First-principles data

crystal & space group & theory & atomic volume [Å3/atom] \\
\hline
ordered Mg0.5Zn0.5O & R3m, No. 160 & PET-OMat-S (machine-learned potential) & 12 \\